- MnRuSn [No. 63]: Meep, on r2SCAN dense-line contrast of the mask 94.5 %, two-pitch best-focus delta of the mask 6.6 nm
- Sr2Sn [No. 62]: optB88-vdW formation energy -0.71 eV per atom
- LiCr(TeO3)2 [No. 122]: r2SCAN+U maximum magnetic moment on an individual atom 2.43 μ_B, spontaneous magnetization 0.24 T, energy of the lowest non-ferromagnetic order relative to the ferromagnetic state 1 meV per magnetic atom
- GaAl4N5 [Imm2], temperature: 300, grain: 20: Boltzmann equation in r2SCAN κ_l,avg (300 K, phonon BTE, r2SCAN) 111.50 W/(m·K), 300 K lattice thermal conductivity (LTC) in the lowest-κ direction from r2SCAN Boltzmann transport calculations 76.82 W/(m·K), κ_L anisotropy (max/min) at 300 K from the r²SCAN phonon BTE 1.91, mean phonon Γ/ω at 300 K (r2SCAN BTE) 0.23 %, fractional contribution of intermode tunnelling to κ_ph at T = 300 K from the phonon Boltzmann equation in r2SCAN 0.24 %, average lattice thermal conductivity at 300 K for a grain size of 20 nm (r2SCAN) 17.5 W/(m·K)
- V2O5 [C2/m]: r2SCAN+U formation energy -2.29 eV per atom [experiment: V2O5 (Pmmn): formation enthalpy -373 kcal/mol (298 K)]
- GeSb2B6N6Te [No. 143]: rev-vdW-DF2 density 3.94 g/cm^3, energy above the convex hull of competing phases 30 meV atom⁻¹
- Hf2Nb7V2Tc [No. 123]: r2SCAN meta-GGA density 9.49 g/cm^3, cohesion energy 6.16 eV per atom, N(E_F) 1.328 per eV per atom
- C1b MnAuSn: r2SCAN meta-GGA shear modulus μ 29 GPa, modulus of elasticity 78 GPa
- Ca(OF2)2(PF6)2 [No. 2]: r2SCAN+rVV10 formation energy -2.23 eV per atom
- MgAl2S4 [I-43d]: r2SCAN meta-GGA net magnetization 0.00 μB/atom
- Zn2O(TeO3) [No. 198]: HSE06 hybrid DFT theoretical smallest valence-to-conduction band separation at the same k-point 4.54 eV, density 5.55 g/cm^3, energy above the convex hull of competing phases 59 meV atom⁻¹
- K2Ge2O3 [No. 166], carriers: both: a thermal average over PBEsol's bands (fitted to HSE06's) valence-band conductivity effective mass based on HSE06 bands 0.299 m0
- LaZrN2 [R-3m]: r2SCAN meta-GGA transparency bandwidth above the lowest plasmon energy 0.15 eV, width of the hyperbolic energy window 0.00 eV, metric chroma (C*) 31, CIELAB L* 43, colour coordinate a* 29, color coordinate b* -9
- NaMgPdAgSb2 [No. 160]: r2SCAN+rVV10, from the optical spectrum free-carrier plasma frequency ω_p 5.24 eV
- SrNi9 [No. 2]: r2SCAN meta-GGA formation energy 0.04 eV per atom
- rutile SnO2: r2SCAN meta-GGA formation energy -1.86 eV per atom [experiment: formation enthalpy -580.7 kJ/mol, or -2.006 eV/atom (tetragonal, 298 K)]
- RbAgCuTaTe4 [No. 40]: r2SCAN meta-GGA density 5.77 g/cm^3, energy above the convex hull of competing phases 0 meV atom⁻¹, cohesion energy 3.62 eV per atom
- Ag2AuGe2Si3P6 [No. 8], (20-3)-oriented surface: r2SCAN meta-GGA (remark: may be polar) surface energy γ 1.01 J/m2
- Na2SnS3 [No. 12]: r2SCAN+rVV10, without spin-orbit coupling, over all directions electron effective mass 0.94 m0
- ZrPtGe [F-43m]: Meep, on r2SCAN with the gap of HSE06 wire-grid PER at 365 nm 48.4 dB, optical transmission through the wire-grid polarizer (WGP) at 365 nm 58 %
- Sr4Al6WO16 [No. 82]: HSE06 hybrid DFT theoretical smallest valence-to-conduction band separation at the same k-point 5.21 eV, theoretical E_gap with SO coupling 5.21 eV
- Be6RuO8 [No. 111]: HSE06 hybrid DFT theoretical smallest valence-to-conduction band separation at the same k-point 2.59 eV
- Ta2NbB2 [No. 65]: r2SCAN meta-GGA density 12.43 g/cm^3, energy above the convex hull of competing phases 58 meV atom⁻¹, cohesion energy 7.62 eV per atom, N(E_F) 0.39 per eV per atom
- Fe7Te6 [No. 35], (001)-oriented surface: r2SCAN meta-GGA surface energy γ 0.11 J/m2
- TiIr2B2 [C2/m], no spin: r2SCAN meta-GGA formation energy -0.54 eV per atom
- HfTa2Nb5 [No. 160]: isotropic Eliashberg theory in r2SCAN isotropic Eliashberg T_c 11.6 K
- Be2ScTaO6 [No. 148]: r2SCAN meta-GGA bulk modulus B 205 GPa
- FePt3O6 [Cmmm]: r2SCAN+U volume 11.3 Å3/atom
- Ce2O2Se [No. 164], temperature: 300: r2SCAN meta-GGA (remark: without scattering by spins) max. principal κ_L (300 K, BTE, r2SCAN) 7.50 W/(m·K), isotopically pure average lattice thermal conductivity at 300 K (r2SCAN, BTE) 7.46 W/(m·K), κ_L along a at 300 K (BTE, r2SCAN) 7.50 W/(m·K), phonon thermal conductivity along b at 300 K from r²SCAN Boltzmann transport calculations 7.50 W/(m·K), c-axis lattice thermal conductivity at 300 K from the Boltzmann transport equation with r2SCAN 7.04 W/(m·K)
- Cu3GeTa2NbO11 [No. 15]: r2SCAN+U bulk modulus B 217 GPa
- NiGe(BO3)2 [No. 148]: r2SCAN+U theoretical smallest valence-to-conduction band separation at the same k-point 4.62 eV, theoretical E_gap with SO coupling 4.41 eV
- Mg6Si4C4O7 [No. 164]: r2SCAN meta-GGA density 3.41 g/cm^3, energy above the convex hull of competing phases 39 meV atom⁻¹, cohesion energy 5.77 eV per atom